First-principles data

When YMgPt₂P₂ (P6₃/mmc) is calculated with r2SCAN meta-GGA, the elastic constant C11 is 249 GPa, the elastic constant C12 is 166 GPa, the elastic constant C13 is 67.9 GPa, the elastic constant C33 is 128 GPa and the elastic constant C44 is 51.5 GPa.

When Mg₅Rh (C2/m) is calculated with r2SCAN meta-GGA, the elastic constant C44 is 54.8 GPa, the elastic constant C55 is 36.4 GPa, the elastic constant C66 is 51.5 GPa, the elastic constant C15 is -13.5 GPa, the elastic constant C25 is -7.8 GPa and the elastic constant C35 is 27.3 GPa.

We ran r2SCAN meta-GGA on ordered Ta₀.₅Nb₀.₅C (R3m) and found that its elastic constant C11 is 583 GPa, its elastic constant C12 is 157 GPa, its elastic constant C13 is 171 GPa, its elastic constant C33 is 675 GPa, its elastic constant C44 is 206 GPa and its elastic constant C14 is -13.4 GPa.

We ran r2SCAN meta-GGA on Mo₂B₃ (Cmcm) and found that its elastic constant C44 is 209 GPa, its elastic constant C55 is 212 GPa and its elastic constant C66 is 175 GPa.

We ran r2SCAN+rVV10 on TeSO₅ (P-1) and found that its elastic constant C44 is 33.5 GPa, its elastic constant C55 is 33.6 GPa, its elastic constant C66 is 23.8 GPa, its elastic constant C14 is -1.3 GPa, its elastic constant C15 is -8.5 GPa and its elastic constant C16 is -5.0 GPa.

We ran r2SCAN+rVV10 on Ni₃GaTe₂ (P6₃/mmc) and found that its elastic constant C11 is 169 GPa, its elastic constant C12 is 82.1 GPa, its elastic constant C13 is 15.5 GPa, its elastic constant C33 is 56.5 GPa and its elastic constant C44 is 16.0 GPa.

When Hf₂Pd₂Ag (P4/mbm) is calculated with r2SCAN meta-GGA, the elastic constant C11 is 198 GPa, the elastic constant C12 is 109 GPa, the elastic constant C13 is 124 GPa, the elastic constant C33 is 201 GPa, the elastic constant C44 is 51.3 GPa and the elastic constant C66 is 59.3 GPa.

We ran r2SCAN+rVV10 on ZnInAlTeSe₃ (P1) and found that its elastic constant C24 is -4.2 GPa, its elastic constant C25 is 0.3 GPa, its elastic constant C26 is 2.9 GPa, its elastic constant C34 is -4.7 GPa, its elastic constant C35 is -4.3 GPa and its elastic constant C36 is 1.5 GPa.

When Zn₂Cr₂O₇ (Cm) is calculated with r2SCAN+U, the elastic constant C11 is 174 GPa, the elastic constant C12 is 79.8 GPa, the elastic constant C13 is 75.2 GPa, the elastic constant C22 is 173 GPa, the elastic constant C23 is 108 GPa and the elastic constant C33 is 189 GPa.

When C₉H₂₄Cl₂N₂O (P-1) is calculated with r2SCAN+rVV10, the elastic constant C45 is -0.5 GPa, the elastic constant C46 is 0.0 GPa and the elastic constant C56 is -0.6 GPa.

We ran r2SCAN+rVV10 on Ba₂SiAs₂ (P2₁/c) and found that its elastic constant C44 is 20.5 GPa, its elastic constant C55 is 24.1 GPa, its elastic constant C66 is 30.8 GPa, its elastic constant C15 is 6.6 GPa, its elastic constant C25 is -7.3 GPa and its elastic constant C35 is 8.9 GPa.

When C₁₂H₁₄Cu₃I₃N₄S (P-1) is calculated with r2SCAN+rVV10, the elastic constant C24 is 6.2 GPa, the elastic constant C25 is -2.0 GPa, the elastic constant C26 is -4.5 GPa, the elastic constant C34 is 3.4 GPa, the elastic constant C35 is 1.2 GPa and the elastic constant C36 is -3.0 GPa.

We ran r2SCAN meta-GGA on Sc₂BiO (P4/nmm) and found that its elastic constant C11 is 149 GPa, its elastic constant C12 is 122 GPa, its elastic constant C13 is 33.2 GPa, its elastic constant C33 is 180 GPa, its elastic constant C44 is 26.2 GPa and its elastic constant C66 is 86.5 GPa.

We ran r2SCAN meta-GGA on NiAu₂Zn₂ (C2/m) and found that its elastic constant C11 is 159 GPa, its elastic constant C12 is 128 GPa, its elastic constant C13 is 133 GPa, its elastic constant C22 is 174 GPa, its elastic constant C23 is 154 GPa and its elastic constant C33 is 169 GPa.

We ran r2SCAN meta-GGA on Rb₂Pt₃US₆ (Fmmm) and found that its elastic constant C44 is 12.6 GPa, its elastic constant C55 is 8.5 GPa and its elastic constant C66 is 9.3 GPa.

When Sc₃Pd₂In₄ (P-6) is calculated with r2SCAN meta-GGA, the elastic constant C11 is 164 GPa, the elastic constant C12 is 61.3 GPa, the elastic constant C13 is 68.4 GPa, the elastic constant C33 is 115 GPa and the elastic constant C44 is 66.4 GPa.